First-principles data

According to LAK with a full core hole on r2SCAN geometries, an O atom (neighbours Ga at 1.90 Å (which has 4 O), In at 2.02 Å (4 O), In at 2.07 Å (5 O)) in amorphous InGaZnO4 of low density (4.75 g/cm³) (defect-free, quenched sample 8, 1 eV broadening, energy scale calibrated to ZnO's measured peak) (remark: such values missed their lab check; a learned potential made the glass) has an onset of the O K-edge absorption (where the cross-section reaches 0.25 Mb) of 531.70 eV, a centroid of the O K-edge absorption (over 528 to 548 eV) of 538.61 eV, a peak energy of the O K-edge absorption (1st of 4 peaks) of 533.4 eV, a peak energy of the O K-edge absorption (2nd of 4 peaks) of 536.2 eV, a peak energy of the O K-edge absorption (3rd of 4 peaks) of 542.2 eV and a peak energy of the O K-edge absorption (4th of 4 peaks) of 544.5 eV.
At the r2SCAN-D4//ωB97X-D3(BJ) level, MoO2F2 + SiCl4 → MoO2ClF + SiCl3F (gas-phase ligand exchange) (remark: not checked against measurements) shows an activation enthalpy at 298 K (from separated reactants, singlet path) of 61.3 kJ/mol.
At the r2SCAN on HSE06 geometries level, a Co_Y center in cubic yttrium oxide (charge -2, spin 1, on the Y site with 6 O at a mean 2.28 Å, about C1 symmetry, nucleus: O with 1 Co at 2.01 Å and 3 Y at 2.23 to 2.30 Å, 2.01 Å from the atom with the most spin) shows a quadrupole coupling eQVzz/h of ¹⁷O of -2.00 MHz and a net spin on the atom (in its Voronoi cell) of 0.020 electrons.
According to harmonic transition-state theory on rev-vdW-DF2, the Ru(0001) surface step CH3OH(a) → CH3O(a) + H(a) (1.9 MeCp/nm² preadsorbed) (slab area 1.59 × 10⁻¹⁴ cm² per cell) (remark: this method missed its lab check on clean surfaces' barriers; any barrier to entering the layer is left out) has a log10 of the reaction probability per collision from the gas (300 °C, if the layer doesn't block it) of -2.2.